formula & symmetry & case & theory & remark & result \\
\hline
monoclinic Tb$_{6}$Dy$_{3}$Tm$_{2}$Th & C2/m & - & r²SCAN & - & formation energy per atom 0.04 eV atom⁻¹ \\
orthorhombic Pt$_{2}$ZrSi & Cmcm & - & r²SCAN & - & η$_{Q}$(Si) 0.26 \\
rhombohedral Sc$_{4}$Ir$_{2}$PdZn & R$\bar{3}$m & recoil-free γ-ray resonance absorption by iridium-193 & r²SCAN & - & QS(Ir) 0.04 mm/s \\
cubic CaCu$_{3}$Ir$_{4}$O$_{12}$ & Im$\bar{3}$ & recoil-free γ-ray resonance absorption by iridium-193 & r²SCAN & - & QS(Ir) 1.38 mm/s; electric field gradient (EFG) V$_{zz}$ at iridium nuclei 8.97 ×10²¹ V/m²; η$_{Q}$(Ir) 0.00 \\
Cu$_{3}$VS$_{4}$(110)/Si$_{2}$N$_{2}$O(110) stack & - & - & r²SCAN+rVV10 & - & interfacial work of separation 0.86 J/m^2; interface dipole 0.56 eV \\
scheelite-type LuVO4 & I41/a & Cl on O's site, in the growth that favours it most & r²SCAN with HSE06 band edges & further charges may be stable & charge-state +1 formation energy (E$_{F}$ at the VB maximum) -1.13 eV \\
Li2MnSnCl6 & R3 & - & r²SCAN + spin-orbit coupling & - & local orbital moment on Mn with [0.01 1 −0.01] as the spin quantisation axis 0.005 μB; local orbital moment on Mn with [1 0.42 −0.89] as the spin quantisation axis 0.005 μB \\
monoclinic Cu$_{2}$B$_{2}$Se$_{3}$S & C2 & - & GW (G0W0@r²SCAN) & - & theoretical min. direct gap 2.51 eV; theoretical electronic band gap E$_{g}$ with SOC included 2.50 eV; theoretical minimum vertical band gap in the presence of SOC 2.50 eV \\
trigonal SrCa$_{2}$O$_{3}$ & P$\bar{3}$m1 & N substitutional on O (N$_\text{O}$), 1b position, fractional coordinates 0, 0, 0.5 & r²SCAN with HSE06 band edges & - & acceptor level (−/0) above E$_{v}$ 2.50 eV; acceptor level (−/0) below E$_{c}$ 2.50 eV \\
rhombohedral Y$_{2}$MnIr$_{3}$ & R$\bar{3}$m & - & r²SCAN + spin-orbit coupling & - & m$_{L}$(Y) with spins along the c direction -0.014 μB; m$_{L}$(Mn) with spins along the c direction 0.020 μB; m$_{L}$(Ir) with spins along the c direction -0.023 μB; μ$_{orb}$ of Y (spins ∥ a) 0.003 μB; μ$_{orb}$ of Ir (spins ∥ a) -0.018 μB \\
triclinic Nd$_{2}$Cu(SO$_{4}$)$_{2}$(TeO$_{3}$)$_{2}$ & P$\bar{1}$ & at 600 kelvin & r²SCAN & - & 4ph percentage of the scattering rate of heat-carrying modes 14; percentage of κ$_{lat}$ carried by phonon coherences 26 \\
tetragonal RhPt$_{6}$Sn & P4/mmm & - & r²SCAN + spin-orbit coupling & - & magnetic anisotropy constant K -1.60 MJ/m³; magnetic anisotropy ΔE -1.3 meV per magnetic atom \\